DFT results

DFT (r2SCAN) run on Ti2AlC MAX phase [P63/mmc] finished: formation energy from the elements = -0.78 eV/atom
DFT (r2SCAN) run on orthorhombic perovskite gadolinium orthogallate finished: shear modulus = 91 GPa, elastic modulus (E) = 235 GPa
DFT (r2SCAN) run on CuIn2AsTe2 [I-4m2] finished: bulk modulus B = 52 GPa
DFT (r2SCAN) run on Pt₆ZrSc [P6₃/mmc, No. 194] finished: net magnetization = 0.00 μB/atom
DFT (r2SCAN) run on Pd₂Rh₇La₃(0001) slab [R-3m, No. 166] finished: γ_surf = 1.52 J m-2
r2SCAN+rVV10 run on Pr3SnTe2 [C2/c] finished: shear modulus = 33 GPa, elastic modulus (E) = 84 GPa
DFT-PBEsol run on HgZr₃O(221) slab [Pm-3m, No. 221] finished: vacuum work function = 3.58 eV
ensemble Monte Carlo (on r2SCAN's valleys corrected by HSE06, with an input set by hand) run on Ga₂CaP₂ [P6₃/mmc, No. 194], bands: hse06, direction: fastest, kelvin: 300, field: 100, length: 50, alpha: 0 (remark: with an input chosen by hand, still rising where the simulation ends) finished: peak electron drift velocity = 1.43 10⁷ cm/s
DFT (r2SCAN) run on BeSiSb₂ [I-42d, No. 122] finished: bulk modulus B = 62 GPa
r2SCAN+rVV10 run on HgCu₂SiTe₂S₂ [C2, No. 5] finished: formation energy from the elements = -0.28 eV/atom
hybrid DFT (HSE06) run on CaLiAs [Pnma, No. 62] finished: highest principal lattice thermal conductivity at 300 K from the Peierls–Boltzmann equation with the HSE06 hybrid functional = 6.24 W/mK
r2SCAN+rVV10 run on MoTi₄Te₄ [I4/m, No. 87], NM calculation finished: density = 6.92 g/cc, E_coh = 4.70 eV/atom, D(EF) = 0.722 per eV per atom
DFT (r2SCAN) run on FeSc₆Te₂ [P-62m, No. 189] finished: shear modulus = 42 GPa, elastic modulus (E) = 106 GPa
DFT (r2SCAN) run on DyNi3Be2 [P6/mmm] (remark: 4f moments left out) finished: net magnetization = 0.00 μB/atom
hybrid DFT (HSE06) run on orthorhombic germanium monosulfide [Pnma, No. 62] finished: calculated band gap Eg = 1.71 eV [experiment: band gap = 1.65 eV]
hybrid DFT (HSE06) run on In₂TeSe₄ [I4/m, No. 87] finished: calculated minimum direct energy gap = 2.20 eV, calculated energy gap including spin-orbit interaction = 2.04 eV